Computed values

compound, system, method, remark, net s spin on the atom (in its PAW sphere) [electrons], net p spin on the atom (in its PAW sphere) [electrons], net d spin on the atom (in its PAW sphere) [electrons]
InGaZnO4 in the amorphous phase, "In atom (neighbours O at 2.15, 2.15, 2.19, 2.19, 2.23 and 2.24 Å; nearest metal Ga at 2.96 Å; 4.83 Å from the defect) at an O vacancy (charge +1; the missing O was bonded to 1 In, 1 Ga and 1 Zn; nearest metals Ga at 1.7 Å, Zn at 2.1 Å, In at 2.2 Å, Zn at 2.8 Å and Zn at 3.0 Å)", HSE06 on r2SCAN geometries, a learned potential made the glass; this form is never the stable one in HSE06, 0.001, 0.001, 0.001